First-principles data

Q: What does GGA-PBEsol give for Ga₂Sc₃N₅ (space group C2/m, no. 12)?
A: The electron band mass is 0.38 m₀.